First-principles data

Q: What does harmonic transition-state theory on RPBE//rev-vdW-DF2 give for the reaction N2O* → NO* + N* on Mo(110) precovered with 1.1 PhMe per nm² (1.75 nm² cell) (remark: an adsorbed state may be short-lived; it may split as it lands)?
A: The base-10 logarithm of the forward reaction rate constant in s⁻¹ at 200 °C is 12.8, the base-10 logarithm of the forward reaction rate constant in s⁻¹ at 300 °C is 12.8 and the base-10 logarithm of the forward reaction rate constant in s⁻¹ at 400 °C is 12.8.

Task: estimate the harmonic transition-state theory on RPBE//rev-vdW-DF2 result for SiH(CH3)3_ads → SiH(CH3)2_ads + CH3_ads on the Ir(111) slab (areal density of preadsorbed CH3 = 7.8 nm⁻²) (1.03 nm² cell) (remark: only an estimate, as no saddle converged; may be too fast, as any rise to the separated fragments isn't counted; the reactant is unbound in this method, so this means little).
Answer: base-10 logarithm of the forward reaction rate constant in s⁻¹ at 200 °C -28.3, base-10 logarithm of the forward reaction rate constant in s⁻¹ at 300 °C -21.5 and base-10 logarithm of the forward reaction rate constant in s⁻¹ at 400 °C -16.6